CdSc4Te7 (space group P-3m1), on the lattice of GeSc4Te7; rev-vdW-DF2; mean nearest-neighbor separation 2.892 Å; mean Cd-site bond distance (CN = 6) 3.008 Å
nordenskiöldine (CaB$_{2}$SnO$_{6}$); DFT-PBE; electron band mass 0.71 m_e
PbTiO$_{2}$S (space group P4/mmm, tetragonal); MACE-MPA-0 (machine-learned potential); volume 15.7 Å³/atom
HfZrO$_{4}$ (space group Pmmn, orthorhombic), uniaxial strain ∥ [100]: -1%; AM05 (remark: doubtful); hole effective mass (harmonic mean over directions) 1.121 m_e